DFT results

- trigonal SrInAl2Sb [P3m1], (11-20) face, t_film = 9.0 Å: LDA (remark: doubtful) density of states within about 0.2 eV of the Fermi level 0.320 states/eV per atom
- TaS2 [R-3m], sheet, 2 layers: PBE+D3(BJ) density of states within about 0.2 eV of the Fermi level 0.481 states/eV per atom
- hexagonal TaN [P63/mmc], (10-10) face, t_film = 5.1 Å: r2SCAN+SOC density of states within about 0.2 eV of the Fermi level 0.528 states/eV per atom
- trigonal TiWTaC3 [P3m1], (11-20) face, t_film = 6.2 Å: PBEsol density of states within about 0.2 eV of the Fermi level 0.434 states/eV per atom
- HfNbC2 [Pmmn]: PBE density of states within about 0.2 eV of the Fermi level 0.315 states/eV per atom
- cubic Ti [Fm-3m], (110) face, t_film = 14.3 Å: PBE density of states within about 0.2 eV of the Fermi level 1.573 states/eV per atom
- CoCuAl [F-43m], (110) surface, 5.9 Å film: PBEsol (remark: doubtful) density of states within about 0.2 eV of the Fermi level 0.908 states/eV per atom, spin polarisation near the Fermi level -40.40 %, largest spin moment on one atom 1.397 μB
- NbPt2 [Immm], (001) surface, 4.2 Å film: PBEsol density of states within about 0.2 eV of the Fermi level 1.034 states/eV per atom
- trigonal PtAsBr [P3m1]: r²SCAN (remark: doubtful) density of states within about 0.2 eV of the Fermi level 0.072 states/eV per atom
- tetragonal W4BO [I-4m2], (100) face, t_film = 4.4 Å: RPBE density of states within about 0.2 eV of the Fermi level 0.626 states/eV per atom
- Ir, (001)-oriented film, ≈10 Å thick, Ir → Ru substitution at the outermost Ir sites: PBE density of states within about 0.2 eV of the Fermi level 1.168 states/eV per atom
- orthorhombic TiSi [Cmmm], (010) face, t_film = 10.5 Å: LDA density of states within about 0.2 eV of the Fermi level 0.747 states/eV per atom
- monoclinic SrCa5 [C2/m]: PBE density of states within about 0.2 eV of the Fermi level 1.283 states/eV per atom
- Nb2AsP [Imm2], (010) surface, 5.1 Å film: RPBE density of states within about 0.2 eV of the Fermi level 0.904 states/eV per atom
- tetragonal RuCoAl2 [P4/mmm], (110) face, t_film = 8.2 Å: PBE density of states within about 0.2 eV of the Fermi level 0.926 states/eV per atom
- monoclinic TaMoO4 [P21/c], (001) face, t_film = 5.0 Å: PBE density of states within about 0.2 eV of the Fermi level 0.532 states/eV per atom
- orthorhombic TiW [Cmmm]: PBEsol density of states within about 0.2 eV of the Fermi level 1.355 states/eV per atom, mean Fermi velocity 4.166 10⁵ m/s
- rutile MoO2: r2SCAN+rVV10 density of states within about 0.2 eV of the Fermi level 0.321 states/eV per atom
- trigonal PdNi2 [P-3m1], (10-10) face, t_film = 9.1 Å: PBE density of states within about 0.2 eV of the Fermi level 1.631 states/eV per atom, spin polarisation near the Fermi level -77.05 %, largest spin moment on one atom 0.822 μB
- cubic Fe [Fm-3m], (111) face, t_film = 5.9 Å: r²SCAN (remark: doubtful) density of states within about 0.2 eV of the Fermi level 1.532 states/eV per atom
- hexagonal ReB2 [P63/mmc], (10-10) surface, 5.0 Å film: r²SCAN density of states within about 0.2 eV of the Fermi level 0.300 states/eV per atom
- monoclinic NiCu4 [C2/m], (100) face, t_film = 3.6 Å: LDA (remark: doubtful) density of states within about 0.2 eV of the Fermi level 0.642 states/eV per atom
- trigonal NbWMo [P3m1]: revPBE density of states within about 0.2 eV of the Fermi level 0.491 states/eV per atom, mean Fermi velocity 7.673 10⁵ m/s
- WC-type MoN, (11-20) face, t_film = 4.3 Å: PBEsol density of states within about 0.2 eV of the Fermi level 0.718 states/eV per atom
- cubic AuPdZn2 [Fm-3m], (110) face, t_film = 6.6 Å: r²SCAN density of states within about 0.2 eV of the Fermi level 0.351 states/eV per atom
- cubic Ta [Im-3m], (111) face, t_film = 6.7 Å: PBE density of states within about 0.2 eV of the Fermi level 1.214 states/eV per atom
- trigonal In2GaS4 [P3m1]: r2SCAN+D4 density of states within about 0.2 eV of the Fermi level 0.421 states/eV per atom
- trigonal Pt3SSe2Te3 [P3m1], free-standing 2D crystal, 1-layer slab: PBE+D3(BJ) (remark: doubtful) density of states within about 0.2 eV of the Fermi level 0.259 states/eV per atom
- orthorhombic MnFeNi2 [Pmmm], (110) face, t_film = 8.3 Å: LDA (VWN) density of states within about 0.2 eV of the Fermi level 0.882 states/eV per atom, spin polarisation near the Fermi level -48.50 %, largest spin moment on one atom 3.564 μB
- LaAuAl3 [I4mm], (100) surface, 6.5 Å film: PBEsol density of states within about 0.2 eV of the Fermi level 0.609 states/eV per atom
- TaNbC2 [P-6m2], (11-20) surface, 6.1 Å film: PBE density of states within about 0.2 eV of the Fermi level 0.439 states/eV per atom
- Fe2CoNi [P4/mmm], (110) surface, 4.1 Å film: PBE density of states within about 0.2 eV of the Fermi level 0.718 states/eV per atom, spin polarisation near the Fermi level -59.75 %, largest spin moment on one atom 2.932 μB